First-principles data

At the DFT (r2SCAN) level, the interface between Au₃Cu and SiGe(110) shows an areal energy density of the interface of 0.52 J/m^2.
According to r2SCAN+rVV10, Ia-3 In2O3(110) on F-43m BeS(110) has a W_sep of 2.15 J/m^2, a shortest interatomic distance across the interface of 1.57 angstrom and an interface dipole of -2.17 eV.